Computed values

Mo$_4$AlC$_3$ in P6$_3$/mmc, #194 by PET-OMat-S (machine-learned potential) (remark: without LO-TO splitting) => highest phonon wavenumber at q = 0 (without LO–TO splitting) 638 cm-1
Ga$_3$PAsSb in Cm, #8 by MACE-MPA-0 (machine-learned potential) (remark: without LO-TO splitting) => highest phonon wavenumber at q = 0 (without LO–TO splitting) 338 cm-1